r2SCAN+rVV10, against HSE06's band edges predicts that substitutional copper on the cadmium site in ordered CdTe₀.₂₅Se₀.₇₅ (Pmm2, orthorhombic) has an acceptor level above the VBM of 0.84 eV, a depth of the deepest CTL from the closest band edge of 0.44 eV, a defect-related photoluminescence (PL) peak energy of 0.29 eV and a classical energy barrier to non-radiative capture at the defect of 0.15 eV.
r2SCAN+rVV10 predicts that Bi₃In₃S₈ (R3̄m, rhombohedral) has a net magnetization of 0.00 μ_B/atom.
r2SCAN+U gives V₄Si₄O₁₃ (P1̄, triclinic) a bulk modulus K of 126 GPa.
r2SCAN+rVV10 gives the (105) surface of AgZnInSe3 (I-42d) a surface energy γ of 0.50 J m-2.